{"compound": "Y₃Sc₄Te", "space_group": "Cmmm, orthorhombic", "method": "DFT-PBEsol", "average DOS within approximately ±0.2 eV of the Fermi level [states/eV per atom]": 1.696}
{"compound": "SnGeTe3", "space_group": "P-31m", "system": "-1% biaxial strain in the (0001) plane", "method": "rev-vdW-DF2", "average DOS within approximately ±0.2 eV of the Fermi level [states/eV per atom]": 0.378, "strain energy [meV atom⁻¹]": 1.239, "mean in-plane stress σ_∥ (positive = tensile) [GPa]": -0.591}
{"compound": "MoWTaS₆", "space_group": "Cm, monoclinic", "system": "biaxially strained by -1% in the (001) plane", "method": "DFT (LDA)", "average DOS within approximately ±0.2 eV of the Fermi level [states/eV per atom]": 0.310}
{"compound": "PdTe", "space_group": "F4̄3m, cubic", "method": "DFT-r2SCAN", "average DOS within approximately ±0.2 eV of the Fermi level [states/eV per atom]": 0.793, "polycrystalline shear modulus in the Voigt-Reuss-Hill approximation [GPa]": 3.41, "VRH-averaged elastic modulus E [GPa]": 10.07, "E − E(P63/mmc) [meV atom⁻¹]": 188.3, "VRH Poisson's ratio": 0.478, "longitudinal wave velocity of the polycrystalline aggregate [km s⁻¹]": 3.338}
{"compound": "MgZnPt6", "space_group": "Fm-3m", "method": "rVV10", "average DOS within approximately ±0.2 eV of the Fermi level [states/eV per atom]": 0.969}
{"compound": "MnTa₄", "space_group": "I4/m, tetragonal", "system": "fixed Ta₄Mo cell", "method": "DFT-r2SCAN", "average DOS within approximately ±0.2 eV of the Fermi level [states/eV per atom]": 0.864}
{"compound": "V2Cr2Al5", "space_group": "Immm", "system": "+1% biaxial strain in the (001) plane", "method": "DFT-PBEsol", "average DOS within approximately ±0.2 eV of the Fermi level [states/eV per atom]": 0.754, "spin polarisation near the Fermi level [%]": -2.93, "maximum site-projected spin moment [μB]": 1.212, "strain energy [meV atom⁻¹]": 2.228, "mean in-plane stress σ_∥ (positive = tensile) [GPa]": 2.695}
{"compound": "MnNb₂Zr", "space_group": "P4/mmm, tetragonal", "system": "uniaxially strained by +4.5% along [110]", "method": "vdW-DF2", "average DOS within approximately ±0.2 eV of the Fermi level [states/eV per atom]": 1.022, "mean carrier speed at the Fermi energy [10⁵ m/s]": 3.441, "strain energy [meV atom⁻¹]": 6.045, "σ (uniaxial, tension positive) [GPa]": 2.866}
{"compound": "Sn2Te2Se", "space_group": "Cmc21", "method": "DFT-PBEsol", "average DOS within approximately ±0.2 eV of the Fermi level [states/eV per atom]": 0.516}
{"compound": "InAl₂Co₄Mn", "space_group": "Pmmm, orthorhombic", "method": "DFT-HSE06", "average DOS within approximately ±0.2 eV of the Fermi level [states/eV per atom]": 0.372, "spin polarisation near the Fermi level [%]": -28.56, "maximum site-projected spin moment [μB]": 3.855}
{"compound": "Ag₃Ta₂", "space_group": "I4/mmm, tetragonal", "method": "DFT-r2SCAN", "average DOS within approximately ±0.2 eV of the Fermi level [states/eV per atom]": 0.704}
{"compound": "Pb₂Mn₂Yb", "space_group": "I4/mmm, tetragonal", "method": "MS-B86bl", "remark": "not the ground state; doubtful: it relaxed to a cell whose proportions differ from the given one's by over 8%; 4f moments left out", "average DOS within approximately ±0.2 eV of the Fermi level [states/eV per atom]": 0.505, "spin polarisation near the Fermi level [%]": -17.75, "maximum site-projected spin moment [μB]": 4.054}